{"compound": "PdRb2Se2 (001)", "space_group": "Immm, no. 71", "system": "Rb-terminated, with PdSe2 beneath", "method": "r2SCAN+rVV10", "calculated band gap at the surface [eV]": 0.96}